Calculated properties

When In$_{2}$TiO$_{3}$ (Pnma) is calculated with r²SCAN+U shifted to the HSE06 gap, the calculated onset energy in excess of the band gap E$_{g}$ is 0.20 eV, the photon energy at which the direct absorption coefficient reaches 10 μm⁻¹ is 2.39 eV, the direct-transition absorption coefficient α(589 nm) is 3.6 per μm and the ideal solar cell efficiency η (thickness L = 0.5 μm, direct absorption) is 23.7 %.
When LaBi$_{2}$O$_{4}$I (P4/mmm) is calculated with r²SCAN shifted to the HSE06 gap, the calculated onset energy in excess of the band gap E$_{g}$ is 0.46 eV, the photon energy at which the direct absorption coefficient reaches 10 μm⁻¹ is 3.44 eV, the direct-transition absorption coefficient α(589 nm) is 0.00 per μm and the ideal solar cell efficiency η (thickness L = 0.5 μm, direct absorption) is 10.2 %.
We ran r²SCAN shifted to the HSE06 gap on Pd2OCl2 (I41/amd) and found that its calculated onset energy in excess of the band gap E$_{g}$ is 0.24 eV, its photon energy at which the direct absorption coefficient reaches 10 μm⁻¹ is 2.79 eV, its direct-transition absorption coefficient α(589 nm) is 0.00 per μm and its ideal solar cell efficiency η (thickness L = 0.5 μm, direct absorption) is 7.4 %.
We ran r²SCAN shifted to the HSE06 gap with spin–orbit coupling on Pb2B2S5 (P41212) and found that its calculated onset energy in excess of the band gap E$_{g}$ is 0.20 eV, its photon energy at which the direct absorption coefficient reaches 10 μm⁻¹ is 2.55 eV, its direct-transition absorption coefficient α(589 nm) is 0.41 per μm and its ideal solar cell efficiency η (thickness L = 0.5 μm, direct absorption) is 17.8 %.
When Cs$_{2}$KLuSb$_{2}$ (Ibam) is calculated with r²SCAN+rVV10 shifted to the HSE06 gap, the calculated onset energy in excess of the band gap E$_{g}$ is 0.03 eV, the photon energy at which the direct absorption coefficient reaches 10 μm⁻¹ is 2.49 eV, the direct-transition absorption coefficient α(589 nm) is 3.3 per μm and the ideal solar cell efficiency η (thickness L = 0.5 μm, direct absorption) is 23.1 %.
We ran r²SCAN shifted to the HSE06 gap on TmPS (Pnma) (remark: 4f levels left out) and found that its calculated onset energy in excess of the band gap E$_{g}$ is 0.01 eV, its photon energy at which the direct absorption coefficient reaches 10 μm⁻¹ is 2.21 eV, its direct-transition absorption coefficient α(589 nm) is 6.8 per μm and its ideal solar cell efficiency η (thickness L = 0.5 μm, direct absorption) is 14.1 %.
We ran r²SCAN+rVV10 shifted to the HSE06 gap on Cs$_{2}$Sr$_{2}$BiAs (P4mm) and found that its calculated onset energy in excess of the band gap E$_{g}$ is 0.47 eV, its photon energy at which the direct absorption coefficient reaches 10 μm⁻¹ is 2.32 eV, its direct-transition absorption coefficient α(589 nm) is 3.6 per μm and its ideal solar cell efficiency η (thickness L = 0.5 μm, direct absorption) is 21.1 %.
We ran r²SCAN shifted to the HSE06 gap on Sr$_{3}$BCNCl$_{2}$ (Pnma) and found that its calculated onset energy in excess of the band gap E$_{g}$ is 0.18 eV, its photon energy at which the direct absorption coefficient reaches 10 μm⁻¹ is 3.51 eV, its direct-transition absorption coefficient α(589 nm) is 0.00 per μm and its ideal solar cell efficiency η (thickness L = 0.5 μm, direct absorption) is 5.6 %.
We ran r²SCAN+rVV10 shifted to the HSE06 gap on LaGaI4 (C2/m) and found that its calculated onset energy in excess of the band gap E$_{g}$ is 0.72 eV, its photon energy at which the direct absorption coefficient reaches 10 μm⁻¹ is 3.31 eV, its direct-transition absorption coefficient α(589 nm) is 0.00 per μm and its ideal solar cell efficiency η (thickness L = 0.5 μm, direct absorption) is 5.7 %.
When BaBi$_{2}$O$_{6}$ (Fddd) is calculated with r²SCAN shifted to the HSE06 gap, the calculated onset energy in excess of the band gap E$_{g}$ is 0.57 eV, the photon energy at which the direct absorption coefficient reaches 10 μm⁻¹ is 3.54 eV, the direct-transition absorption coefficient α(589 nm) is 0.00 per μm and the ideal solar cell efficiency η (thickness L = 0.5 μm, direct absorption) is 6.3 %.
When C$_{14}$H$_{14}$O$_{5}$ (P-1) is calculated with r²SCAN+rVV10 shifted to the HSE06 gap, the calculated onset energy in excess of the band gap E$_{g}$ is 0.00 eV, the photon energy at which the direct absorption coefficient reaches 10 μm⁻¹ is 2.85 eV, the direct-transition absorption coefficient α(589 nm) is 0.00 per μm and the ideal solar cell efficiency η (thickness L = 0.5 μm, direct absorption) is 6.3 %.
When Ba3SrPo4 (Cmmm) is calculated with r²SCAN shifted to the HSE06 gap with spin–orbit coupling, the calculated onset energy in excess of the band gap E$_{g}$ is 0.55 eV, the photon energy at which the direct absorption coefficient reaches 10 μm⁻¹ is 2.29 eV, the direct-transition absorption coefficient α(589 nm) is 6.2 per μm and the ideal solar cell efficiency η (thickness L = 0.5 μm, direct absorption) is 17.4 %.
When MnPtPaO₆ (C2/c) is calculated with r²SCAN shifted to the HSE06 gap, the calculated onset energy in excess of the band gap E$_{g}$ is 0.32 eV, the photon energy at which the direct absorption coefficient reaches 10 μm⁻¹ is 2.31 eV, the direct-transition absorption coefficient α(589 nm) is 0.00 per μm and the ideal solar cell efficiency η (thickness L = 0.5 μm, direct absorption) is 14.2 %.
We ran r²SCAN+rVV10 shifted to the HSE06 gap on Na$_{3}$NpPu$_{3}$S$_{8}$ (R-3m) and found that its calculated onset energy in excess of the band gap E$_{g}$ is 0.21 eV, its photon energy at which the direct absorption coefficient reaches 10 μm⁻¹ is 2.90 eV, its direct-transition absorption coefficient α(589 nm) is 0.00 per μm and its ideal solar cell efficiency η (thickness L = 0.5 μm, direct absorption) is 16.0 %.
We ran r²SCAN+rVV10 shifted to the HSE06 gap on RbTl2USe4 (P2/m) and found that its calculated onset energy in excess of the band gap E$_{g}$ is 0.12 eV, its photon energy at which the direct absorption coefficient reaches 10 μm⁻¹ is 1.43 eV, its direct-transition absorption coefficient α(589 nm) is 10 per μm and its ideal solar cell efficiency η (thickness L = 0.5 μm, direct absorption) is 29.0 %.
When NaGeS$_{2}$ (P2/m) is calculated with r²SCAN shifted to the HSE06 gap, the calculated onset energy in excess of the band gap E$_{g}$ is 0.34 eV, the photon energy at which the direct absorption coefficient reaches 10 μm⁻¹ is 4.03 eV, the direct-transition absorption coefficient α(589 nm) is 0.31 per μm and the ideal solar cell efficiency η (thickness L = 0.5 μm, direct absorption) is 14.8 %.
We ran r²SCAN+rVV10 shifted to the HSE06 gap on Tl$_{2}$(SH)Br (P2$_{1}$/m) and found that its calculated onset energy in excess of the band gap E$_{g}$ is 0.10 eV, its photon energy at which the direct absorption coefficient reaches 10 μm⁻¹ is 3.05 eV, its direct-transition absorption coefficient α(589 nm) is 0.00 per μm and its ideal solar cell efficiency η (thickness L = 0.5 μm, direct absorption) is 13.3 %.
We ran r²SCAN shifted to the HSE06 gap on BaNH (Cmcm) and found that its calculated onset energy in excess of the band gap E$_{g}$ is 0.37 eV, its photon energy at which the direct absorption coefficient reaches 10 μm⁻¹ is 3.59 eV, its direct-transition absorption coefficient α(589 nm) is 0.00 per μm and its ideal solar cell efficiency η (thickness L = 0.5 μm, direct absorption) is 7.2 %.
We ran r²SCAN+U shifted to the HSE06 gap on La$_{2}$ScTiO$_{6}$ (P2$_{1}$/c) and found that its calculated onset energy in excess of the band gap E$_{g}$ is 0.24 eV, its photon energy at which the direct absorption coefficient reaches 10 μm⁻¹ is 3.35 eV, its direct-transition absorption coefficient α(589 nm) is 0.00 per μm and its ideal solar cell efficiency η (thickness L = 0.5 μm, direct absorption) is 12.6 %.
We ran r²SCAN+rVV10 shifted to the HSE06 gap on Ba$_{2}$GeTe$_{4}$ (Ama2) and found that its calculated onset energy in excess of the band gap E$_{g}$ is 0.79 eV, its photon energy at which the direct absorption coefficient reaches 10 μm⁻¹ is 2.39 eV, its direct-transition absorption coefficient α(589 nm) is 0.97 per μm and its ideal solar cell efficiency η (thickness L = 0.5 μm, direct absorption) is 12.8 %.
We ran r²SCAN+rVV10 shifted to the HSE06 gap on HgGaSeCl (P3m1) and found that its calculated onset energy in excess of the band gap E$_{g}$ is 0.83 eV, its photon energy at which the direct absorption coefficient reaches 10 μm⁻¹ is 2.85 eV, its direct-transition absorption coefficient α(589 nm) is 0.00 per μm and its ideal solar cell efficiency η (thickness L = 0.5 μm, direct absorption) is 8.1 %.
When MgZn$_{2}$Ti$_{3}$O$_{8}$ (C2/m) is calculated with r²SCAN+U shifted to the HSE06 gap, the calculated onset energy in excess of the band gap E$_{g}$ is 0.20 eV, the photon energy at which the direct absorption coefficient reaches 10 μm⁻¹ is 1.83 eV, the direct-transition absorption coefficient α(589 nm) is 39 per μm and the ideal solar cell efficiency η (thickness L = 0.5 μm, direct absorption) is 23.4 %.
When AgCuBr$_{6}$ (P-1) is calculated with r²SCAN+rVV10 shifted to the HSE06 gap, the calculated onset energy in excess of the band gap E$_{g}$ is 0.10 eV, the photon energy at which the direct absorption coefficient reaches 10 μm⁻¹ is 1.22 eV and the ideal solar cell efficiency η (thickness L = 0.5 μm, direct absorption) is 29.7 %.
When CaTaO$_{2}$N (P2$_{1}$/c) is calculated with r²SCAN shifted to the HSE06 gap, the calculated onset energy in excess of the band gap E$_{g}$ is 0.12 eV, the photon energy at which the direct absorption coefficient reaches 10 μm⁻¹ is 3.00 eV, the direct-transition absorption coefficient α(589 nm) is 0.00 per μm and the ideal solar cell efficiency η (thickness L = 0.5 μm, direct absorption) is 11.6 %.
We ran r²SCAN+rVV10 shifted to the HSE06 gap on Cs$_{5}$AgAs$_{2}$ (R-3m) and found that its calculated onset energy in excess of the band gap E$_{g}$ is 0.42 eV, its photon energy at which the direct absorption coefficient reaches 10 μm⁻¹ is 2.25 eV, its direct-transition absorption coefficient α(589 nm) is 8.0 per μm and its ideal solar cell efficiency η (thickness L = 0.5 μm, direct absorption) is 17.6 %.
We ran r²SCAN+rVV10 shifted to the HSE06 gap on ReBr$_{2}$Cl$_{2}$ (C2/m) and found that its calculated onset energy in excess of the band gap E$_{g}$ is 0.28 eV, its photon energy at which the direct absorption coefficient reaches 10 μm⁻¹ is 2.55 eV, its direct-transition absorption coefficient α(589 nm) is 0.00 per μm and its ideal solar cell efficiency η (thickness L = 0.5 μm, direct absorption) is 13.3 %.
We ran r²SCAN+rVV10 shifted to the HSE06 gap on CsTaS3 (P63mc) and found that its calculated onset energy in excess of the band gap E$_{g}$ is 0.60 eV, its photon energy at which the direct absorption coefficient reaches 10 μm⁻¹ is 2.50 eV, its direct-transition absorption coefficient α(589 nm) is 6.7 per μm and its ideal solar cell efficiency η (thickness L = 0.5 μm, direct absorption) is 16.8 %.
When CaSc$_{2}$SiN$_{4}$ (Cmcm) is calculated with r²SCAN shifted to the HSE06 gap, the calculated onset energy in excess of the band gap E$_{g}$ is 0.58 eV, the photon energy at which the direct absorption coefficient reaches 10 μm⁻¹ is 3.66 eV, the direct-transition absorption coefficient α(589 nm) is 0.00 per μm and the ideal solar cell efficiency η (thickness L = 0.5 μm, direct absorption) is 5.7 %.
When CdBeSe$_{2}$ (P-4m2) is calculated with r²SCAN shifted to the HSE06 gap, the calculated onset energy in excess of the band gap E$_{g}$ is 0.05 eV, the photon energy at which the direct absorption coefficient reaches 10 μm⁻¹ is 3.71 eV, the direct-transition absorption coefficient α(589 nm) is 0.00 per μm and the ideal solar cell efficiency η (thickness L = 0.5 μm, direct absorption) is 11.4 %.
We ran r²SCAN+rVV10 shifted to the HSE06 gap on K$_{2}$NpTe$_{3}$ (C2/m) and found that its calculated onset energy in excess of the band gap E$_{g}$ is 0.07 eV, its photon energy at which the direct absorption coefficient reaches 10 μm⁻¹ is 2.01 eV, its direct-transition absorption coefficient α(589 nm) is 18 per μm and its ideal solar cell efficiency η (thickness L = 0.5 μm, direct absorption) is 25.7 %.
When PbBi2Te2Se2 (R-3m) is calculated with r²SCAN+rVV10 shifted to the HSE06 gap, the calculated onset energy in excess of the band gap E$_{g}$ is 0.46 eV, the photon energy at which the direct absorption coefficient reaches 10 μm⁻¹ is 1.69 eV, the direct-transition absorption coefficient α(589 nm) is 35 per μm and the ideal solar cell efficiency η (thickness L = 0.5 μm, direct absorption) is 18.1 %.
We ran r²SCAN+rVV10 shifted to the HSE06 gap on Cs2CrVS4 (Fddd) and found that its calculated onset energy in excess of the band gap E$_{g}$ is 0.15 eV, its photon energy at which the direct absorption coefficient reaches 10 μm⁻¹ is 1.95 eV and its ideal solar cell efficiency η (thickness L = 0.5 μm, direct absorption) is 27.3 %.